At the r2SCAN+rVV10 level, Si(110)-H surface (one H on each top Si atom) at an adsorbed HCl coverage of 4.8 per nm² (surface unit cell of 1.25 nm²) (remark: a rebuilt layer, which a real surface needn't reach; from a provisional projection) shows an average back-bond ICOHP to Si before surface modification (bonds that stay intact, surface Si that receives 1 added H) of -5.53 eV and a mean ICOHP per intact Si–Si back bond in the modified surface, surface Si carrying 1 added H of -5.62 eV.